Calculated properties

formula  system  functional  remark  result
rearranged F-containing amorphous Al2O3 after adsorption of 3.6 HF/nm²  1.11 nm² cell  r2SCAN+rVV10  a rebuilt layer, which a real surface needn't reach; one patch of a glass that a learned potential made  average Bader charge, before surface modification, on surface O atoms that receive 1 added H -1.72 e; mean QTAIM (Bader) atomic charge of surface O in the modified surface, 1 added H attached -1.53 e; mean O–Al back-bond length before modification, for back bonds that stay intact, surface O bonded to 1 of the added H 1.786 Å; average backbond length to Al after the modification for surface O bound to 1 of the added H (intact backbonds only) 1.820 Å
initially bare AlN(10-10), after adsorbing 3.2 HBr per nm²  0.93 nm² cell  r2SCAN+rVV10  -  average Bader charge, before surface modification, on surface Al atoms that receive 1 added Br 2.43 e; mean QTAIM (Bader) atomic charge of surface Al in the modified surface, 1 added Br attached 2.47 e; mean Al–N back-bond length before modification, for back bonds that stay intact, surface Al bonded to 1 of the added Br 1.810 Å; average backbond length to N after the modification for surface Al bound to 1 of the added Br (intact backbonds only) 1.874 Å
a rearranged form of bare β-Si3N4(0001), after replacing 2 N by 3 O at 5.3 places per nm²  1.50 nm² cell  r2SCAN+rVV10  a rebuilt layer, which a real surface needn't reach; the slab may be too thin  mean Bader charge of lifted surface Si bonded to 4 O from the added atoms, before modification 3.18 e; post-modification mean Bader charge, lifted surface Si bonded to 4 added O 3.24 e
rearranged model of OH-containing a-SiO2 with HF adsorbed at an areal density of 2.8 nm⁻²  1.45 nm² cell  r2SCAN+rVV10  a rebuilt layer, which a real surface needn't reach; one patch of a glass that a learned potential made  average Bader charge, before surface modification, on surface O atoms that receive 1 added H -1.68 e; mean QTAIM (Bader) atomic charge of surface O in the modified surface, 1 added H attached -1.48 e; mean O–Si back-bond length before modification, for back bonds that stay intact, surface O bonded to 1 of the added H 1.628 Å; average backbond length to Si after the modification for surface O bound to 1 of the added H (intact backbonds only) 1.623 Å